* TaBS (space group P-3m1, No. 164): r2SCAN+rVV10 lowest intraband plasma frequency over all polarization directions 0.64 eV, largest principal value of the plasma frequency tensor 3.62 eV, RMS Fermi velocity vF,rms 5.41 10⁵ m/s, resistivity–MFP product 35.6 10⁻¹⁶ Ω m², resistivity × electron MFP, best axis 24.1 10⁻¹⁶ Ω m², ρ × λ (worst-case axis) 915.6 10⁻¹⁶ Ω m²
* thorium osmium arsenide Th5OsAs4 (space group P4/nmm, No. 129): r2SCAN lowest intraband plasma frequency over all polarization directions 0.85 eV, largest principal value of the plasma frequency tensor 3.92 eV, RMS Fermi velocity vF,rms 4.36 10⁵ m/s, resistivity–MFP product 24.5 10⁻¹⁶ Ω m², resistivity × electron MFP, best axis 17.1 10⁻¹⁶ Ω m², ρ × λ (worst-case axis) 180.0 10⁻¹⁶ Ω m²
* intermetallic TbPd6Au (space group Fm-3m, No. 225): r2SCAN lowest intraband plasma frequency over all polarization directions 4.67 eV, largest principal value of the plasma frequency tensor 4.67 eV, RMS Fermi velocity vF,rms 4.63 10⁵ m/s, resistivity–MFP product 12.6 10⁻¹⁶ Ω m², resistivity × electron MFP, best axis 12.6 10⁻¹⁶ Ω m², ρ × λ (worst-case axis) 12.6 10⁻¹⁶ Ω m²
* intermetallic Na3Zn2Bi3 (space group Cmcm, No. 63): r2SCAN+rVV10 lowest intraband plasma frequency over all polarization directions 0.82 eV, largest principal value of the plasma frequency tensor 1.29 eV, RMS Fermi velocity vF,rms 3.85 10⁵ m/s, resistivity–MFP product 172.4 10⁻¹⁶ Ω m², resistivity × electron MFP, best axis 128.3 10⁻¹⁶ Ω m², ρ × λ (worst-case axis) 259.2 10⁻¹⁶ Ω m²
* scandium titanium sulfide ScTi3S6 (space group P1, No. 1): PBE lowest intraband plasma frequency over all polarization directions 0.88 eV, largest principal value of the plasma frequency tensor 2.79 eV, RMS Fermi velocity vF,rms 2.50 10⁵ m/s, resistivity–MFP product 24.2 10⁻¹⁶ Ω m², resistivity × electron MFP, best axis 16.6 10⁻¹⁶ Ω m², ρ × λ (worst-case axis) 160.8 10⁻¹⁶ Ω m²
* intermetallic SrNi5 (space group P6/mmm, No. 191): r2SCAN lowest intraband plasma frequency over all polarization directions 3.98 eV, largest principal value of the plasma frequency tensor 4.41 eV, RMS Fermi velocity vF,rms 3.19 10⁵ m/s, resistivity–MFP product 11.3 10⁻¹⁶ Ω m², resistivity × electron MFP, best axis 9.7 10⁻¹⁶ Ω m², ρ × λ (worst-case axis) 12.3 10⁻¹⁶ Ω m²
* Na5Ni2Sn5As6 (space group P3m1): r2SCAN lowest intraband plasma frequency over all polarization directions 0.20 eV, largest principal value of the plasma frequency tensor 2.65 eV, RMS Fermi velocity vF,rms 4.24 10⁵ m/s, resistivity–MFP product 49.0 10⁻¹⁶ Ω m², resistivity × electron MFP, best axis 32.8 10⁻¹⁶ Ω m², transport spin polarization (negative if minority spins dominate) 0.0 %
* cesium iridium phosphide CsIr2P2 (space group I4/mmm, No. 139): r2SCAN lowest intraband plasma frequency over all polarization directions 1.39 eV, largest principal value of the plasma frequency tensor 4.07 eV, RMS Fermi velocity vF,rms 6.80 10⁵ m/s, resistivity–MFP product 28.7 10⁻¹⁶ Ω m², resistivity × electron MFP, best axis 20.3 10⁻¹⁶ Ω m², ρ × λ (worst-case axis) 171.5 10⁻¹⁶ Ω m²
* SmAu2Ge2 (space group I4/mmm): r2SCAN lowest intraband plasma frequency over all polarization directions 5.05 eV, largest principal value of the plasma frequency tensor 5.47 eV, RMS Fermi velocity vF,rms 9.22 10⁵ m/s, resistivity–MFP product 17.1 10⁻¹⁶ Ω m², resistivity × electron MFP, best axis 15.0 10⁻¹⁶ Ω m², ρ × λ (worst-case axis) 18.4 10⁻¹⁶ Ω m²
* YNiSi (space group Pnma): r2SCAN lowest intraband plasma frequency over all polarization directions 2.77 eV, largest principal value of the plasma frequency tensor 4.35 eV, RMS Fermi velocity vF,rms 3.67 10⁵ m/s, resistivity–MFP product 16.2 10⁻¹⁶ Ω m², resistivity × electron MFP, best axis 9.9 10⁻¹⁶ Ω m², ρ × λ (worst-case axis) 24.9 10⁻¹⁶ Ω m²
* Th2IrCl2 (space group P-3m1): r2SCAN+rVV10 lowest intraband plasma frequency over all polarization directions 0.39 eV, largest principal value of the plasma frequency tensor 3.08 eV, RMS Fermi velocity vF,rms 3.44 10⁵ m/s, resistivity–MFP product 26.9 10⁻¹⁶ Ω m², resistivity × electron MFP, best axis 18.1 10⁻¹⁶ Ω m², ρ × λ (worst-case axis) 990.8 10⁻¹⁶ Ω m²
* HfPtSi (space group Pnma): r2SCAN lowest intraband plasma frequency over all polarization directions 0.89 eV, largest principal value of the plasma frequency tensor 1.30 eV, RMS Fermi velocity vF,rms 3.46 10⁵ m/s, resistivity–MFP product 162.8 10⁻¹⁶ Ω m², resistivity × electron MFP, best axis 114.5 10⁻¹⁶ Ω m², ρ × λ (worst-case axis) 217.7 10⁻¹⁶ Ω m²